First-principles data

We ran RPA@r2SCAN on InSe (indium(II) selenide) [P6_3/mmc] (started as wurtzite) and found that its total-energy difference E − E_P63/mmc is 274.6 meV per atom.
When NbS2 (niobium disulphide) [Pa-3] is calculated with HISS (remark: doubtful: it includes the strain energy of another functional's geometry), the total-energy difference E − E_P63/mmc is 453.7 meV per atom.
We ran hybrid DFT (HSE06) on rock-salt HfN [Fm-3m] (remark: doubtful) and found that its total-energy difference E − E_P63/mmc is -3.48 meV per atom.
When Mo2GaC [P-6m2] is calculated with hybrid DFT (HSE06) (remark: doubtful: it includes the strain energy of another functional's geometry), the total-energy difference E − E_P63/mmc is 71.48 meV per atom.